DFT results

MS1 run on Ga₂AlB₂P₅(010) surface (Cm, No. 8), d_slab = 3.5 Å finished: E_vac − E_VBM = 5.81 eV
DFT (r2SCAN) run on Sc₄CoCu₃ (P4/mmm, No. 123), Zn incorporated on the Cu sublattice (site 1 of 2), 1 of 12 replaced (remark: doubtful) finished: total spin moment per cell = 2.441 μB
MACE-MPA-0 (machine-learned potential) run on Ba₂ZrTaO₆ (Fm-3m, No. 225) finished: B0 = 147 GPa
revTPSS run on Yb₃Si₅ (P31m, No. 157), Sn incorporated on the Si sublattice (3-fold site), 1 of 15 replaced (remark: doubtful: it includes the strain energy of another functional's geometry) finished: substitution energy E_sub = 0.12 eV
MACE-MPA-0 (machine-learned potential) run on La₂Ni₂Ga (C2/c, No. 15) finished: mean atomic volume = 20.7 Å3/atom
rVV10 run on ScIBr (P2₁/m, No. 11), S incorporated on the Br sublattice, 1 of 8 replaced finished: substitution energy E_sub = -0.74 eV
DFT (LDA) run on Hf₅Mo₅Ge₆ (P321, No. 150), neutral Hf vacancy (15-fold site), 32-atom supercell, referenced to the pure elements (remark: doubtful: it includes the strain energy of another functional's geometry) finished: formation enthalpy = 2.89 eV
r²SCAN+D3(BJ)-ATM run on PdGa(001) surface (P2₁3, No. 198), d_slab = 7.3 Å finished: mean density of states in a window of roughly ±0.2 eV centred on EF = 0.323 states/eV per atom